Within RPBE, Al(111) with one in four surface atoms substituted by Ni (remark: the clean slab's structure differs between functionals; the added element's arrangement is assumed) is found to have a WF of 4.0 eV.